r2SCAN+rVV10 run on AlMe3 adsorbed on Si0.5Ge0.5(100)-(2×1), with one Cl on each dimer atom, 0.82 intact molecules per nm² (remark: one random arrangement of the alloy; at best metastable, as a reacted form is lower in r2SCAN+rVV10) finished: shortest bond from adsorbate Al to surface Cl = 2.77 Å, largest change in Al-C bond length on adsorption = 0.012 Å
rev-vdW-DF2 run on AlCl3 adsorbed on Cu(100), with half a layer of Cl in fourfold hollows (c(2×2)), 0.99 intact molecules per nm² finished: shortest bond from adsorbate Al to surface Cl = 2.47 Å